We ran r²SCAN+rVV10 on trigonal GeO2(10-10)/cubic Nb(110) (remark: this method missed its lab check) and found that its film electronic permittivity (out-of-plane) is 3.00.
We ran DFT-r2SCAN on CuTe on AlN(000-1) and found that its interfacial energy is 1.76 J m-2.
We ran r²SCAN+rVV10 on cubic Nb3Sn(110)/orthorhombic GdAlO3(001) (remark: this method failed a lab check: work of separation) and found that its interface separation energy is 2.40 J m-2.
When cubic V3Ge(110)/orthorhombic BiTaO4(110) is calculated with r²SCAN+rVV10, the shortest film–substrate distance is 1.89 Å and the potential step due to the interface dipole is -0.26 eV.
When the AlSb/Ga0.9375Al0.0625Sb heterojunction, pseudomorphic on AlSb(001) is calculated with HSE06+SOC, the barrier height for electrons going from AlSb to Ga0.9375Al0.0625Sb is -0.541 eV, the barrier height for holes going from AlSb to Ga0.9375Al0.0625Sb is -0.475 eV, the computed bandgap of AlSb is 1.543 eV and the computed bandgap of Ga0.9375Al0.0625Sb is 0.527 eV.
When a Sr0.9Al0.1O1.05/InP gate stack is calculated with r²SCAN with hybrid band edges (remark: a learned potential made the glass; this method failed its lab check), the conduction band offset (CBO, Sr0.9Al0.1O1.05 relative to InP) is 1.925 eV and the valence band offset (VBO, hole barrier) is 1.256 eV.
When the GaSb(001)/TiAl2 interface is calculated with DFT-r2SCAN, the interfacial energy is 1.12 J m-2.
We ran DFT-r2SCAN on Pt_Ti at the C49-TiSi2(010)/Si0.5Ge0.5(001) interface (1.62×10¹⁴/cm²) (remark: another sort of site lies lower; an idealized interface; this method failed its lab check) and found that its E(X_Si, bulk C49-TiSi2) − E(main interface site) is 0.68 eV.
When the CuPd(110)/Ta-terminated tungsten carbide-structured TaN(10−12) interface is calculated with r²SCAN+rVV10, the work of interfacial separation per unit area is 4.07 J m-2, the work of adhesion (lesser of the work of separation and twice the metal surface energy) is 3.90 J m-2, the equilibrium contact angle is 0 degrees and the interfacial distance is 1.86 Å.
When tetragonal MnIr(110)/cubic Ca(110) is calculated with r²SCAN+rVV10, the interface separation energy is 2.59 J m-2, the shortest film–substrate distance is 2.91 Å and the work function of MnIr minus that of Ca is 1.91 eV.
When monoclinic CaGa4O7(100) with a cubic Pd(111) overlayer is calculated with r²SCAN+rVV10 with HSE06 band edges (remark: this method failed a lab check: a barrier's change between two metals on one substrate), the electron injection barrier is 2.03 eV and the hole injection barrier is 2.45 eV.
We ran DFT-r2SCAN on substitutional La at the SiO2/Si(001) interface, Si site, dimer model (1.69×10¹⁴/cm²) (remark: includes band bending; a lone dopant may differ; an idealized interface; this method failed its lab check) and found that its ΔV_dopant (electron energy, SiO2 − Si) is -0.77 eV.
When cubic AlAs(110)/hexagonal MoSe2(0001) is calculated with r²SCAN+rVV10, the interface separation energy is 0.24 J m-2, the shortest film–substrate distance is 3.45 Å and the potential step due to the interface dipole is -0.07 eV.
We ran DFT-HSE06 on the interface of PtGe2(100) on Ge(001) (remark: an idealized interface; the same calculation in r2SCAN failed its lab check) and found that its ΦBn is 0.81 eV and its SBH for holes is -0.06 eV.
When PtGe2 on AlN(000-1) is calculated with r²SCAN with HSE06 band edges (remark: this method failed its lab check), the electron injection barrier is 3.29 eV and the hole injection barrier is 2.32 eV.
We ran r²SCAN+rVV10 with HSE06 band edges on the Mo(100)/1L WS2 contact (remark: this method failed a lab check: a barrier's change between two contacts, against spectra) and found that its electron injection barrier is 0.70 eV and its hole injection barrier is 1.366 eV.